Computed values

According to SevenNet-l3i5 (machine-learned potential), Ag2Cu3In (Cm, no. 8) (remark: without LO-TO splitting) has a highest optical phonon frequency at Γ of 203 cm-1.
At the r²SCAN level, gold on the copper site (site 2 of 2) in MgCu2Zn10 (P-1, no. 2) (1 in 4) shows a density of electronic states g(E) within roughly 0.4 eV on either side of the Fermi level of 0.264 states/eV per atom.